Computed values

According to r2SCAN on HSE06 geometries, O_N–H_i in BN (F-43m, no. 216) (charge +1, spin 1/2, about C3v symmetry, nucleus: N with 4 B at 1.51 to 1.57 Å, 2.05 Å from the atom with the most spin, mean of 3 alike) (remark: this charge is never the stable one) has a ¹⁴N NQCC of 0.63 MHz and a spin-up minus spin-down electron count in the atom's Voronoi cell of 0.036 electrons. According to r2SCAN on HSE06 geometries, Be on Ga's site next to Mg on Ga's site in wurtzite GaN (P63mc) (charge -1, spin 1/2, about C1 symmetry, nucleus: N with 1 Be at 1.83 Å and 3 Ga at 1.94 to 1.96 Å, 2.79 Å from the atom with the most spin) (remark: the sign means little, as η is near 1) has a ¹⁴N NQCC of -0.63 MHz. At the r2SCAN on HSE06 geometries level, Ca_Al–Sc_Al in w-AlN (charge 0, spin 1/2, about C1 symmetry, nucleus: N with 3 Al at 1.90 to 1.93 Å and 1 Ca at 2.23 Å, with the most spin) shows a ¹⁴N NQCC of 4.56 MHz and a spin-up minus spin-down electron count in the atom's Voronoi cell of 0.686 electrons.